DFT results

According to DFT-r2SCAN, the substitutional-interstitial Ta-H pair (Ta on the Cu site) in copper (Cu) in Fm-3m (108-site supercell, 4.05 Å apart, sharing 1 host neighbour, H beside 6 Cu) has a shortest H-Cu distance of 1.80 Å.